Task: estimate the r2SCAN with semicore states result for an O atom (bonded to 4 In at 2.13 to 2.40 Å) in amorphous ternary oxide containing indium and zinc in a mole ratio of 2 to 1 (defect-free quenched configuration #7) (remark: such values missed their lab check; a learned potential made the glass).
Answer: C_Q (e²qQ/h) of ¹⁷O 2.10 MHz

Task: estimate the LAK on r2SCAN geometries result for an O atom (bonded to 1 In, 1 Ga and 2 Zn; 2.70 Å from the defect) at an O vacancy holding one H (charge +1; as H on metal; the missing O was bonded to 3 In and 1 Zn; nearest metals In at 2.0 Å, Zn at 2.3 Å, In at 2.4 Å, In at 2.5 Å and Zn at 2.8 Å) in amorphous InGaZnO_x (In/Ga/Zn molar ratio 2/1/3) (remark: such values missed their lab check; a learned potential made the glass).
Answer: C_Q (e²qQ/h) of ¹⁷O 1.91 MHz

Q: What does r2SCAN give for an O atom (bonded to 1 In and 2 Ga; 2.99 Å from the defect) at interstitial H (charge -1; as H on metal; nearest metals Ga at 1.7 Å, In at 1.8 Å, Ga at 2.3 Å, In at 2.8 Å and Ga at 3.6 Å) in amorphous In-Ga oxide (In:Ga = 1:5) (remark: such values missed their lab check; a learned potential made the glass; usually not the lowest form at this charge)?
A: The C_Q (e²qQ/h) of ¹⁷O is 4.99 MHz and the electric field gradient asymmetry parameter is 0.29.

Q: What does LAK on r2SCAN geometries give for an O atom (bonded to 4 Zn at 1.94 to 1.99 Å) in amorphous ternary oxide containing gallium and zinc in a mole ratio of 1 to 2 (defect-free quenched configuration #7) (remark: such values missed their lab check; a learned potential made the glass)?
A: The C_Q (e²qQ/h) of ¹⁷O is 1.09 MHz.

Q: What does HSE06 on r2SCAN geometries give for an O atom (bonded to 1 In and 2 Ga; 3.39 Å from the defect) at an O vacancy (charge +2; the missing O was bonded to 1 In and 3 Ga; nearest metals Ga at 1.8 Å, Ga at 2.3 Å, In at 2.8 Å, Ga at 3.2 Å and Ga at 3.5 Å) in amorphous ternary oxide containing indium and gallium in a mole ratio of 1 to 2 (remark: such values missed their lab check; a learned potential made the glass)?
A: The C_Q (e²qQ/h) of ¹⁷O is 6.77 MHz.

Task: estimate the HSE06 on r2SCAN geometries result for an O atom (neighbours Zn at 1.89 Å (which has 3 O), Zn at 1.98 Å (4 O), Zn at 2.13 Å (4 O), Zn at 2.15 Å (4 O); 1.61 Å from the defect) at an O vacancy (charge +2; the missing O was bonded to 4 Zn; nearest metals Zn at 1.9 Å, Zn at 1.9 Å, Zn at 2.1 Å, Zn at 2.3 Å and Zn at 3.4 Å) in amorphous ternary oxide containing indium and zinc in a mole ratio of 1 to 5 (remark: such values missed their lab check; a learned potential made the glass; includes a lasting rearrangement of the glass).
Answer: C_Q (e²qQ/h) of ¹⁷O -2.77 MHz and electric field gradient asymmetry parameter 0.20

Q: What does LAK on r2SCAN geometries give for an O atom (bonded to 1 Ga and 2 Zn; 3.34 Å from the defect) at two interstitial H from a split H2 (charge 0; as one H on metal and a hydroxyl; the metals nearest to either H are In at 1.7 Å, Zn at 2.4 Å, Zn at 2.4 Å, In at 2.8 Å and Zn at 3.4 Å) in low-density non-crystalline InGaZnO4 (mass density 4.75 g/cm³) (remark: such values missed their lab check; a learned potential made the glass; the structure isn't a minimum in HSE06)?
A: The C_Q (e²qQ/h) of ¹⁷O is 4.72 MHz.

Q: What does LAK on r2SCAN geometries give for an O atom (bonded to 3 In; 3.19 Å from the defect) at an O vacancy with one H 3.6 Å away (charge -1; as H on metal; the missing O was bonded to 3 In and 1 Zn; the metals nearest to the vacant site are In at 1.7 Å, In at 2.0 Å, In at 2.3 Å, In at 3.5 Å and In at 3.9 Å) in amorphous In-Ga-Zn oxide (In:Ga:Zn = 10:1:1) (remark: such values missed their lab check; a learned potential made the glass; it may ionize in a larger cell; metals trap two of the electrons, and in HSE06 such forms are almost never as stable as charge +1)?
A: The C_Q (e²qQ/h) of ¹⁷O is -3.12 MHz.